First-principles data

TaB2 [P6/mmm], In on B's site
functional: RPBE on r2SCAN geometries
remark: not checked against measurements
solution energy (against bulk In and bulk B): 8.13 eV

Si₅₂N₅₆H₁₆ model of Si-rich a-SiN:H with 13% hydrogen content, one HF molecule, energetically preferred site in one glass model, centered 2.32 Å from the nearest atom of the unperturbed network, closest approach H–N at 1.67 Å
functional: rev-vdW-DF2 on r2SCAN+rVV10 geometries
remark: not checked against measurements; the glass is a bond-switching model; for the intact gas, which may also react with the glass
solution energy (from the free gas, negative if bound): -0.67 eV

single interstitial Pt atom in a-Al₂O₃, charge state +3, E_F at midgap, averaged over the lowest-energy site of each cell
functional: r2SCAN+rVV10 on r2SCAN geometries
remark: not checked against measurements; a learned potential made the glass
solution energy (against bulk Pt): 6.19 eV
solution energy (against a free Pt atom): 0.08 eV

cubic intermetallic PtAl₂ [Fm3̄m], magnesium at the aluminum position, chemical-potential range limited by precipitation of the pure elements or by vacancies forming spontaneously, without other compounds as competing phases
functional: DFT (r2SCAN)
remark: not checked against measurements
solution energy (Pt-rich, Mg from bulk Mg): -0.93 eV
solution energy (Al-rich, Mg from bulk Mg): 0.52 eV